[ωB97M-V//ωB97X-D3(BJ)] gas-phase dissociation Rh(EtCp)(C2H4)2 → Rh(EtCp)(C2H4) + C2H4 (remark: not checked against measurements): BDE at 0 K = 1.57 eV
[CCSD(T)//ωB97X-D3(BJ)] CrOF2 → CrF2 + O (gas phase) (remark: not checked against measurements; some of this molecule's thresholds have a large triples correction): BDE at 0 K = 5.16 eV
[r²SCAN-D4//ωB97X-D3(BJ)] gas-phase dissociation RhCp(CO)(PF3) → RhCp(CO) + PF3 (remark: not checked against measurements; a ground state's spin is unsure): BDE at 0 K = 2.58 eV
[ωB97M-V//ωB97X-D3(BJ)] SnFI2 → SnI2 + F (gas phase) (remark: not checked against measurements): BDE at 0 K = 3.18 eV